{"compound": "rhombohedral CdCl2", "space_group": "R-3m, no. 166", "system": "nanosheet, 1 layer", "method": "vdW-DF-cx", "electron affinity [eV]": 4.08}
{"compound": "monoclinic BaHCl2", "space_group": "P2/m, no. 10", "method": "rSCAN", "calculated band gap [eV]": 6.01}
{"compound": "Sc4GeBiTe2", "space_group": "P2/m", "method": "BEEF-vdW", "energy of formation [eV/atom]": -0.92}
{"compound": "rhombohedral CsRb4I5", "space_group": "R-3m, no. 166", "system": "Rb-site Ba (Ba_Rb) (site 2 of 2), 1 in 12", "method": "HSE", "substitution energy [eV]": 0.93}